First-principles data

1. CaCo2SnO6 [R32], at 9 GPa: DFT-LDA volume per atom 9.2 Å3/atom
2. WHfO4 [Cmmm]: PET-OMat-S (machine-learned potential) (remark: doubtful: it relaxed to a cell whose proportions differ from the given one's by over 8%) lowest optical-branch frequency at the BZ center (negative for an imaginary mode) -387.3 cm^-1
3. Mn2FeCo [Immm], +0.8% biaxial strain in the (001) plane: DFT (PBEsol) first-shell Fe bond distance (max.) 2.418 Å, (001) out-of-plane strain -0.549 %
4. CGe7 [Amm2]: rev-vdW-DF2 (remark: doubtful: it includes the strain energy of another functional's geometry) E_f 0.40 eV/atom
5. As2S3, sheet, on the lattice of As2Se3: DFT (PBEsol) computed Eg 0.68 eV
6. Co2Pd [P-3m1], under uniaxial strain of -0.75% in the [0001] direction: DFT (PBEsol) magnetization M 1.27 Bohr magnetons per atom
7. cubic LaO3Ti [Pm-3m], (001) plane strained biaxially by +2.4%, remaining dimensions unchanged: r2SCAN meta-GGA average nearest-neighbor distance ⟨dNN⟩ 2.157 Å, minimum distance from La to its nearest neighbors 2.817 Å, first-shell La bond distance (max.) 2.850 Å
8. AlTe4V [P-6m2], constrained to the GaVTe4 lattice: DFT-LDA near-Fermi-level density of states (DOS, window half-width ≈ 0.2 eV) 0.794 states/eV per atom, spin polarization near the Fermi level -28.75 %, maximum atom-resolved spin moment 0.673 μ_B
9. Li2NbO6Ta [R-3]: mBJ hole eff. mass (directional harmonic avg.) 2.241 m_e
10. beta-tin Si [I41/amd], +1.5% uniaxial strain along [110]: MACE-MPA-0 (machine-learned potential) energy difference ΔE with respect to the unstrained lattice 1.478 meV atom⁻¹, uniaxial stress (+ tensile, − compressive) 2.023 GPa
11. Janus SSeSn [P3m1], biaxial ε∥ = -0.75%, (0001) plane: PET-MAD-S 1.6+D3(BJ) (machine-learned potential) energy difference ΔE with respect to the unstrained lattice 1.286 meV atom⁻¹, avg. in-plane stress (+ = tension) -1.139 GPa
12. HfO6PbSrZr [I-4]: MACE-MPA-0 (machine-learned potential) volume per atom 14.3 Å3/atom